Computed values

When CaGe(BO3)2 [R-3] is calculated with AFQMC on cohesion (against r²SCAN), the AFQMC correction to the cohesive energy is -0.06 eV per atom.